Compound	Case	Theory	Remark	Result
grain-boundary diffusion of Hf along the (10-11)[1-210] symmetric tilt boundary of hcp Ru	-	RPBE	the same calculation in r2SCAN missed its lab check	Q = E_f + E_m along [1-210] (E_f = 0 if no defect must form) 3.50 eV; Q = E_f + E_m along [10-1-2] (E_f = 0 if no defect must form) 4.27 eV; activation energy in the easiest direction minus the bulk value -1.01 eV; ΔQ + E_seg for the direction of lowest activation energy, with ΔQ = Q_gb − Q_bulk -1.51 eV
P diffusion along the coincident-site Cu(111)/TaN(0001) heterointerface (N-terminated, WC-type TaN)	matched at 4:3 surface cells, rotated by 30°, TaN strained by -0.6% and -0.6%	RPBE	the same calculation in r2SCAN missed its lab check; an idealized interface	Q = E_f + E_m along [-101] (E_f = 0 if no defect must form) 1.05 eV; Q = E_f + E_m along [1-21] (E_f = 0 if no defect must form) 1.05 eV; activation energy in the easiest direction minus the bulk value -0.25 eV; ΔQ + E_seg for the direction of lowest activation energy, with ΔQ = Q_gb − Q_bulk -0.62 eV
Mg migration in bulk fcc Rh	-	RPBE	the same calculation in r2SCAN missed its lab check	Q_d, including any defect formation 3.31 eV
Cl diffusion along the coincidence interface of Cu(111) with Si-terminated 3C-SiC(111)	matched at 13:9 surface cells, rotated by 13.9°, SiC strained by -1.4% and -1.4%	DFT (PBEsol)	the same calculation in r2SCAN missed its lab check; an idealized interface	Q = E_f + E_m along [-101] (E_f = 0 if no defect must form) 2.62 eV; Q = E_f + E_m along [1-21] (E_f = 0 if no defect must form) 2.62 eV; activation energy in the easiest direction minus the bulk value 1.02 eV; ΔQ + E_seg for the direction of lowest activation energy, with ΔQ = Q_gb − Q_bulk -0.31 eV
H diffusion along the fcc Al Σ3[1-10](112) STGB	-	DFT (PBEsol)	the same calculation in r2SCAN missed its lab check	Q = E_f + E_m along [1-10] (E_f = 0 if no defect must form) 0.04 eV; Q = E_f + E_m along [11-1] (E_f = 0 if no defect must form) 0.19 eV; activation energy in the easiest direction minus the bulk value -0.13 eV; ΔQ + E_seg for the direction of lowest activation energy, with ΔQ = Q_gb − Q_bulk -0.36 eV
intergranular diffusion of C along the Σ9 (221)[1-10] symmetric tilt boundary in fcc Cu	-	RPBE	the same calculation in r2SCAN missed its lab check	Q = E_f + E_m along [1-10] (E_f = 0 if no defect must form) 0.28 eV; Q = E_f + E_m along [11-4] (E_f = 0 if no defect must form) 0.98 eV; activation energy in the easiest direction minus the bulk value -0.78 eV; ΔQ + E_seg for the direction of lowest activation energy, with ΔQ = Q_gb − Q_bulk -1.20 eV
H diffusion along the Σ11 (113)[1-10] symmetric tilt grain boundary in bcc Mo	-	RPBE	the same calculation in r2SCAN missed its lab check	Q = E_f + E_m along [1-10] (E_f = 0 if no defect must form) 0.30 eV; Q = E_f + E_m along [33-2] (E_f = 0 if no defect must form) 1.09 eV; activation energy in the easiest direction minus the bulk value 0.14 eV; ΔQ + E_seg for the direction of lowest activation energy, with ΔQ = Q_gb − Q_bulk -0.73 eV
intergranular diffusion of S along the Σ9 (114)[1-10] symmetric tilt boundary in fcc Ir	-	DFT (PBEsol)	the same calculation in r2SCAN missed its lab check	Q = E_f + E_m along [1-10] (E_f = 0 if no defect must form) 0.86 eV; Q = E_f + E_m along [22-1] (E_f = 0 if no defect must form) 3.31 eV; activation energy in the easiest direction minus the bulk value -2.16 eV; ΔQ + E_seg for the direction of lowest activation energy, with ΔQ = Q_gb − Q_bulk -3.85 eV
Al diffusion along the coincidence interface of Cu(111) with bcc Ta(110)	matched at 14:10 surface cells, rotated by 10.2°, Ta strained by 3.1% and -2.7%	DFT (r2SCAN)	this method missed its lab check; an idealized interface; may depend on the cell's width	Q = E_f + E_m along [-101] (E_f = 0 if no defect must form) 1.65 eV; Q = E_f + E_m along [1-21] (E_f = 0 if no defect must form) 1.65 eV; activation energy in the easiest direction minus the bulk value -0.23 eV; ΔQ + E_seg for the direction of lowest activation energy, with ΔQ = Q_gb − Q_bulk -0.34 eV
C diffusion along the coincidence interface of Ru(0001) with two sheets of graphene	matched at 13:16 surface cells, rotated by 13.9°, graphene strained by -1% and -1%	rev-vdW-DF2	the same calculation in r2SCAN missed its lab check; an idealized interface	Q = E_f + E_m along [2-1-10] (E_f = 0 if no defect must form) 1.12 eV; Q = E_f + E_m along [01-10] (E_f = 0 if no defect must form) 1.12 eV; activation energy in the easiest direction minus the bulk value -0.34 eV; ΔQ + E_seg for the direction of lowest activation energy, with ΔQ = Q_gb − Q_bulk -0.56 eV
B diffusion along the coincidence interface of Rh(111) with bcc Ta(110)	matched at 6:5 surface cells, rotated by 19.5°, Ta strained by -0.4% and -2.4%	DFT (PBEsol)	the same calculation in r2SCAN missed its lab check; an idealized interface	Q = E_f + E_m along [-101] (E_f = 0 if no defect must form) 1.69 eV; Q = E_f + E_m along [1-21] (E_f = 0 if no defect must form) 1.69 eV; activation energy in the easiest direction minus the bulk value -0.62 eV; ΔQ + E_seg for the direction of lowest activation energy, with ΔQ = Q_gb − Q_bulk -0.91 eV
C diffusion along the symmetrical [1-10] tilt boundary (Σ = 3, (111) boundary plane) in body-centred cubic Ta	-	DFT (PBEsol)	the same calculation in r2SCAN missed its lab check	Q = E_f + E_m along [1-10] (E_f = 0 if no defect must form) 2.31 eV; Q = E_f + E_m along [11-2] (E_f = 0 if no defect must form) 2.31 eV; activation energy in the easiest direction minus the bulk value 0.70 eV; ΔQ + E_seg for the direction of lowest activation energy, with ΔQ = Q_gb − Q_bulk -0.15 eV
intergranular diffusion of O along the Σ9 (221)[1-10] symmetric tilt boundary in fcc Ag	-	RPBE	the same calculation in r2SCAN missed its lab check	Q = E_f + E_m along [1-10] (E_f = 0 if no defect must form) 0.12 eV; Q = E_f + E_m along [11-4] (E_f = 0 if no defect must form) 0.72 eV; activation energy in the easiest direction minus the bulk value -0.24 eV; ΔQ + E_seg for the direction of lowest activation energy, with ΔQ = Q_gb − Q_bulk -0.77 eV